Computed values

At the HSE level, LaLuO3 in P2/c (2 + 2 superlattice) shows a hole effective mass (harmonic mean over directions) of 1.168 mₑ.